{"compound": "Ni2SeTe2", "space_group": "P-1, no. 2", "method": "HSEsol", "computed energy band gap [eV]": 0.00}
{"compound": "magnesium scandium boride (MgSc2B6)", "space_group": "P6/mmm, no. 191", "system": "(10-10) surface plane, 18.6 Å thick film", "method": "PET-OMat-S (machine-learned potential)", "surface energy [J/m2]": 2.81}
{"compound": "barium scandium niobium oxide (Ba3Sc2NbO9)", "space_group": "P-3m1, no. 164", "method": "DFT-PBEsol", "DOS near EF (about ±0.4 eV) [states/eV per atom]": 0.553}
{"compound": "cubic boron arsenide", "space_group": "F-43m, no. 216", "system": "Mn on the B site, sublattice concentration 1/27", "method": "PBEsol+DMFT", "maximum PM-phase persistent d-shell moment [μB]": 4.035, "maximum instantaneous local moment of a d shell [μB]": 4.169}
{"compound": "InSn3", "space_group": "I4/mmm", "system": "(100) surface, 9.3 Å film", "method": "v2-sregTM", "DOS near EF (about ±0.2 eV) [states/eV per atom]": 0.552}
{"compound": "zinc indium antimonide (Zn2InSb2)", "space_group": "P-3m1, no. 164", "system": "(11-20) surface plane, 4.3 Å thick film", "method": "DFT-PBEsol", "surface energy [J/m2]": 0.42}
{"compound": "In-Cu-Au-Sn compound In2CuAu3Sn3", "space_group": "P3m1, no. 156", "system": "(11-20) surface plane, 9.2 Å thick film", "method": "r2SCAN+SOC", "remark": "doubtful: it includes the strain energy of another functional's geometry", "surface energy [J/m2]": 0.56}
{"compound": "magnesium orthogermanate", "space_group": "Fddd, no. 70", "lab value": "Mg2GeO4 (phase not stated): bulk modulus 179 GPa", "method": "MACE-MPA-0+D3(BJ) (machine-learned potential)", "bulk elastic modulus [GPa]": 124}